DFT results

crystal & space group & system & theory & remark & result \\
\hline
isolated slab of 3 cation layers cleaved from bulk rutile TiO$_2$ (P42/mnm) along the (001) plane & - & clean surface, symmetry-constrained & r²SCAN+rVV10 & not checked against measurements; keeps its phase only while its symmetry is held & effective co-ordination number of cation layer 1, counting inwards from each face and averaging the two 4.0; effective co-ordination number of cation layer 2, counting inwards from each face and averaging the two 6.0 \\
a-In-Ga-O (cation ratio In:Ga = 1:2) & - & Ga atom (bonded to 4 O; 3.01 Å from the defect) at an O vacancy holding one H (charge +1; as H on metal; the missing O was bonded to 2 In and 1 Ga; nearest metals Ga at 1.9 Å, In at 2.2 Å, In at 2.4 Å, Ga at 3.0 Å and Ga at 3.4 Å) & DFT-r2SCAN & not checked against measurements; a learned potential made the glass; without the cell's charged background, about 0.2 eV higher per unit of positive charge; with the core hole its sign may differ & initial-state contribution to the Ga 1s binding energy shift from the average over Ga atoms in the defect-free film 0.32 eV; Ga 1s binding energy shift without final-state effects, relative to the same atom in the absence of the defect 0.18 eV \\
regular Zn-O bonding site near the all-amorphous interface of Al$_2$O$_3$ on InGa$_3$Zn$_2$O$_8$ & - & 0.5 Å into the amorphous InGa3Zn2O8 from interface 2, total charge 0, reaction: Zn-O + H2 → Zn-H + H-O & HISS & one path at one site in one model; the H2 is bound to the site; not checked against measurements & relative energy of the transition state (zero: separated neutral site and H$_2$ gas molecule) 1.20 eV; energy of the final state with respect to the neutral site plus free H$_2$ 0.92 eV \\
single gas-phase pair of neutral Co and Mo atoms & - & lowest-lying state found, rV(r)/(Z_1Z_2) in atomic units & scalar-relativistic r²SCAN & not checked against measurements; r2SCAN's free Co atom has a configuration that isn't the lowest in CCSD(T) & Coulomb screening function at an internuclear distance of 0.9 Å 0.00943; Coulomb screening function at an internuclear distance of 1 Å 0.00617; Coulomb screening function at an internuclear distance of 1.1 Å 0.00400; Coulomb screening function at an internuclear distance of 1.2 Å 0.00252; Coulomb screening function at an internuclear distance of 1.3 Å 0.00153; Coulomb screening function at an internuclear distance of 1.4 Å 0.000886 \\
monoclinic HfO$_2$ & - & complex of Mg replacing Hf and a H interstitial defect (Mg$_{Hf}$–H$_{i}$), C1-symmetric defect with net charge -1 & PBEsol at r²SCAN's lattice & - & H–O bond length at the defect 1.023 angstrom; H···O distance from the defect H atom to the nearest acceptor it points toward 1.618 angstrom \\
gaseous OsF6⁻ & - & anion of: osmium hexafluoride & ωB97M-V//ωB97X-D3(BJ) & - & spin degeneracy of the electronic ground state 4 \\
Si$_{36}$N$_{22}$C$_{28}$H$_{54}$ model of a-SiCN:H at 39 at% H & - & reaction Si-CH3 + H2S → Si-SH + CH4 of one molecule with one Si-CH3 bond, one representative bond, d(Si–C) = 1.87 Å, attacked Si bound to 1 H + 3 C, leaving C to 3 H + 1 Si, angles to the bond at C = 105°, 113°, 114° & PBE0-D3(BJ) on r²SCAN+rVV10 geometries & barely checked against measurements; the glass is a bond-switching model; probably about 0.2 eV too low, to judge by coupled cluster on molecules; the highest of 2 saddles & energy of the activated complex relative to the free gas and the bare glass 1.97 eV; E$_a$ (from the molecule's lowest state next to the bond) 2.35 eV \\
Si(OEt)4 adsorbed on bare TiN(100) & - & molecular adsorbate, areal density 0.86 nm⁻² & vdW-DF2 & - & d$_{min}$(O_ads-Ti_surf) 2.12 angstrom \\
hexagonal La$_2$O$_3$ & P$\bar{3}$m1, trigonal & Li interstitial defect (Li$_{i}$) & DD-RSH-CAM & this charge state isn't settled & shortest Li–O separation, defect charge -1 2.26 angstrom \\
amorphous mixed oxide of indium, gallium and zinc in the atomic proportions 4:2:3 & - & O atom (bonded to 3 In and 1 Zn; 3.87 Å from the defect) at interstitial H (charge +1; as a hydroxyl; nearest metals Zn at 2.3 Å, Zn at 2.4 Å, Zn at 2.8 Å, In at 2.9 Å and Zn at 2.9 Å) & HSE06 on r²SCAN geometries & such values missed their lab check; a learned potential made the glass & oxygen-17 quadrupolar coupling C_Q -2.60 MHz \\
amorphous In-Ga oxide (In:Ga = 1:1) & - & O atom (bonded to 3 In; 3.31 Å from the defect) at interstitial H (charge +1; as a hydroxyl; nearest metals Ga at 2.4 Å, In at 2.7 Å, Ga at 2.8 Å, In at 2.9 Å and In at 3.1 Å) & HSE06 on r²SCAN geometries & such values missed their lab check; a learned potential made the glass; includes a lasting rearrangement of the glass & oxygen-17 quadrupolar coupling C_Q 4.14 MHz \\
step NH$_3$* + I* → NH$_2$* + HI* on CoSi$_2$(111) with Si termination & - & - & optB88-vdW//rev-vdW-DF2 & not checked against measurements & energy of reaction with all species adsorbed separately 1.03 eV \\